First-principles data

r²SCAN predicts that LaMg9Ni3 in C2/m has a unscreened plasma energy of free electrons of 3.41 eV, a least unscreened plasma energy over polarisations of 3.08 eV, a lowest plasmon of 11.62 eV, a plasmonic quality −ε1/ε2 at 633 nm of 0.32, a sunlight absorbed by an opaque piece of 32 % and a daylight through a 10 nm film of 22 %. r²SCAN gives MnNi6Rh in P4/mmm a unscreened plasma energy of free electrons of 5.83 eV, a plasmonic quality −ε1/ε2 at 633 nm of 0.38, a sunlight absorbed by an opaque piece of 31 %, a daylight through a 10 nm film of 18 %, a width of hyperbolic range of 0.00 eV and a mean interband ε2 from 800 to 2500 nm of 43. r²SCAN predicts that Ni5Ir in P-62m has a unscreened plasma energy of free electrons of 4.67 eV, a least unscreened plasma energy over polarisations of 4.33 eV, a plasmonic quality −ε1/ε2 at 633 nm of 0.42, a sunlight absorbed by an opaque piece of 29 %, a daylight through a 10 nm film of 15 % and a width of hyperbolic range of 0.00 eV. r²SCAN gives La2Ni4AuAs3 in P-4m2 a unscreened plasma energy of free electrons of 3.27 eV, a least unscreened plasma energy over polarisations of 1.83 eV, a lowest plasmon of 14.10 eV, a sunlight absorbed by an opaque piece of 48 %, a daylight through a 10 nm film of 30 % and a width of hyperbolic range of 0.00 eV.